Computed values

Task: estimate the r2SCAN+rVV10 result for C7H13BF3N (space group P21/m, #11).
Answer: hole mass 12° off the c-axis 6.8 m₀, effective hole mass along a direction tilted 12° from the normal to the b–c plane 9.3 m₀ and effective hole mass parallel to b 11 m₀

Q: What does r2SCAN+rVV10 give for C4H10Cl2CuN2O4 (space group C2/c, #15)?
A: The mean atoms-in-molecules (AIM) charge on N is -1.33 e, the mean atoms-in-molecules (AIM) charge on H is 0.40 e, the mean atoms-in-molecules (AIM) charge on Cu is 1.15 e, the mean atoms-in-molecules (AIM) charge on C is 0.94 e, the mean atoms-in-molecules (AIM) charge on O is -1.24 e and the mean atoms-in-molecules (AIM) charge on Cl is -0.64 e.

Q: What does r2SCAN+rVV10 give for C10H10Ag3N3O12S2 (space group Pc, #7)?
A: The occupation n_4d per Ag atom is 9.9, the occupied Ag 4d band center relative to the valence band maximum is -1.42 eV, the occupation n_2p per C atom is 2.6, the occupied C 2p band center relative to the valence band maximum is -5.56 eV, the occupation n_2p per O atom is 4.7 and the occupied O 2p band center relative to the valence band maximum is -4.14 eV.

Q: What does DFT-r2SCAN give for La3Pt2Si3 (space group Cmcm)?
A: The occupation n_3p per Si atom is 3.0 and the centroid of the occupied Si 3p PDOS (E_F = 0) is -2.56 eV.

Q: What does DFT-r2SCAN give for SrHg4F10 (space group I4/m, #87)?
A: The nearest-neighbour Hg–F distance is 2.40 angstrom and the nearest-neighbour Sr–F distance is 2.47 angstrom.

Q: What does r2SCAN+U give for ZnMnAsO6 (space group P-31c, #163)?
A: The nearest-neighbour As–O distance is 1.83 angstrom, the nearest-neighbour Mn–O distance is 1.88 angstrom and the nearest-neighbour Zn–O distance is 2.10 angstrom.

Task: estimate the DFT-r2SCAN result for Sc3RhIn2AlGe2 (space group Amm2, #38).
Answer: mean atoms-in-molecules (AIM) charge on Sc 1.52 e, mean atoms-in-molecules (AIM) charge on Rh -2.27 e, mean atoms-in-molecules (AIM) charge on In -0.09 e, mean atoms-in-molecules (AIM) charge on Al 1.55 e and mean atoms-in-molecules (AIM) charge on Ge -1.83 e

Q: What does DFT-r2SCAN give for CuAu5Ga2 (space group Pbam, #55)?
A: The V/N is 16.9 A^3/atom.

Q: What does r2SCAN shifted to the HSE06 gap + SOC give for IrSeCl (space group P3m1)?
A: The static refractive index n(0) is 2.84, the electronic contribution to the dielectric constant is 8.09, the refractive index n (λ = 589 nm) is 3.22, the Δn(λ → ∞) is 0.511, the double refraction for 589 nm light is 0.585 and the E_onset (direct absorption, α = 1/μm) is 2.23 eV.

Task: estimate the DFT-r2SCAN result for ZrTiSn (space group Pnma, #62).
Answer: net magnetic moment μ 0.38 μ_B/atom

Task: estimate the DFT-r2SCAN result for Fr3(B12H12)I (space group R-3m, #166).
Answer: calculated minimum direct band gap 4.75 eV, calculated E_gap with SO coupling 4.49 eV and calculated direct gap E_g,dir with spin-orbit coupling included 4.49 eV

Task: estimate the DFT-r2SCAN result for CaNi2Ir3 (space group P6/mmm, #191).
Answer: Drude plasma frequency 4.89 eV, rms electron group velocity at E_F 4.02 ×10⁵ m/s, resistivity–mean free path product (ρλ) 9.12 ×10⁻¹⁶ Ω m², lowest Drude plasma frequency 4.05 eV, largest intraband plasma frequency 5.26 eV and ρλ along the most favorable axis 8.36 ×10⁻¹⁶ Ω m²